The band of the scissor of GeH2 bonded to two Si (2 modes per cell) at the reacting site before the step H* + H* → H2(g) (with one atom from each of two neighbouring top atoms that aren't dimerised (GeH-H and GeH-H); each site atom also has an outer H) on hydrogen-terminated Si(001) 2×1 surface (cell covering 2.4 square nanometres) was studied in PBEsol (remark: not checked against measurements), where its I$_{IR}$ per cell (E ⊥ surface) equals 14 km/mol. Within PBEsol, the band of the Si-O stretch of O bonded to two Si (mixed with the O-Si stretch of SiH3 bonded to O; one mode per cell) at the reacting site before the step O-SiH3* + H2O → O-SiH2(OH)* + H2 (earlier: SiH3(NiPr2) binds at O-H and loses NiPr2 as HNiPr2) on α-cristobalite SiO2(101) with 4.9 single silanols per nm² (1.6 nm² cell) (remark: not checked against measurements) is found to have an I$_{IR}$ per cell (E ⊥ surface) of 240 km/mol.